DFT results

| compound | symmetry | system | method | remark | result |
|---|---|---|---|---|---|
| monoclinic Ba<sub>3</sub>SSe<sub>2</sub> | C2/c | antimony incorporated on the sulfur sublattice (Sb<sub>S</sub>), 1 out of 6 | TM | - | total spin moment per cell 1 Bohr magnetons |
| Mn5Al8 | R3m | Ni substituting for Mn (next to 8 Al and 4 Mn), 1 in 10 | PBEsol | doubtful | total spin moment per cell 0.000 Bohr magnetons; largest local magnetic moment (spin contribution) 0.000 Bohr magnetons |
| orthorhombic NbCa<sub>2</sub>N<sub>3</sub> | Cmc2<sub>1</sub> | neutral calcium vacancy (V<sub>Ca</sub>), 36-atom host supercell | r2SCAN+rVV10 | - | total spin moment per cell 2 Bohr magnetons; largest local magnetic moment (spin contribution) 0.539 Bohr magnetons |
| rhombohedral TaBiBa<sub>2</sub>O<sub>6</sub> | R-3 | gadolinium incorporated on the barium sublattice (Gd<sub>Ba</sub>), 1 out of 8 | r2SCAN | - | total spin moment per cell 8 Bohr magnetons; largest local magnetic moment (spin contribution) 6.967 Bohr magnetons |